Simulation summary

A neutral Ge atom on C's site in adsorbate-free diamond(001)-2×1 (periodic surface cell, 1.01 nm²) was studied in r2SCAN+rVV10, where its Bader charge of the Ge atom (in the fourth atomic layer (between the dimer rows)) equals 1.67 e, its Bader charge of the Ge atom (in the fourth atomic layer (under a dimer row)) equals 1.69 e, its QTAIM charge of the Ge atom in the sixth atomic layer equals 1.70 e and its Bader charge of the Ge atom (in the ninth atomic layer) equals 1.70 e.